DFT results

PBEsol gives Cd4PbTe5 in R-3m (at 4.5 GPa) (remark: doubtful) a DOS within ~0.2 eV of E$_{F}$ of 0.276 states/eV per atom.
r2SCAN predicts that As$_{2}$Cs$_{3}$In$_{3}$ in R$\bar{3}$m, #166 (using the Cs$_{3}$In$_{3}$P$_{2}$ cell parameters) (remark: doubtful: the average over energy may be far from the value at the Fermi level itself, and can even change the other way) has a DOS within ~0.2 eV of E$_{F}$ of 1.098 states/eV per atom.